Simulation summary

Formula & System & Method & Remark & O K-edge XANES onset energy at σ = 0.25 Mb [eV] & Normalized first moment of the O K-edge XAS spectrum over 528–548 eV [eV] & Oxygen K-edge absorption peak energy (1st of 2 peaks) [eV] & O K-edge XAS peak position (peak 2 of 2) [eV] \\
\hline
amorphous InGaZnO$_{4}$ & O atom (neighbours Ga at 1.88 Å (which has 4 O), Zn at 1.97 Å (4 O), In at 2.06 Å (4 O); 2.78 Å from the defect) at an O vacancy (charge +2; the missing O was bonded to 3 In and 1 Ga; nearest metals Ga at 2.1 Å, In at 2.3 Å, In at 2.4 Å, In at 2.5 Å and Zn at 3.1 Å), 1 eV smearing, energy calibration from the experimental ZnO peak position & LAK with a full core hole on r²SCAN geometries & such values missed their lab check; a learned potential made the glass; includes a lasting rearrangement of the glass & 531.84 & 538.57 & 535.1 & 537.7 \\